Computed values

Calculations on a surface Ru atom (bonded to 9 Ru, and to C of the adsorbate; 1.2 Å below the adsorbate-free surface's top heavy atom) beside intact adsorbed hexafluorobutadiene on O(2×2)/Ru(0001) surface with hcp-site O at 1/4 ML coverage (0.99 nm⁻² coverage) with PBEsol ΔSCF on r²SCAN+rVV10 geometries (remark: its lab check passed, but had no case like this; at best metastable, as a reacted form is lower; a bond of the surface opens) yield a Ru 3d5/2 core-electron binding energy (CEBE) from E_F on a scale anchored to one measured line of 279.62 eV and a Ru 3d5/2 CLS relative to the substrate component of -0.38 eV.
Calculations on a surface Ru atom (bonded to 6 Al and 4 Ru, and to Ti of the adsorbate; 0.1 Å below the adsorbate-free surface's top heavy atom) beside intact adsorbed Ti(OMe)4 on clean RuAl(110) slab (1.00 nm⁻² coverage) with RPBE ΔSCF on r²SCAN+rVV10 geometries (remark: its lab check passed, but had no case like this; its calibration, in a metal, may not carry over) yield a Ru 3d5/2 core-electron binding energy (CEBE) from E_F on a scale anchored to one measured line of 278.84 eV.